Simulation summary

compound	case	method	lattice constant a [Å]	lattice constant c [Å]	mean distance from the doped site to its 3 nearest neighbours [Å]	change in volume per atom [%]
rutile tin dioxide	F-on-O substitution, biaxial ε∥ = +2% on (001), doping level 1/16	DFT (PBEsol)	4.857	3.233	2.237	1.712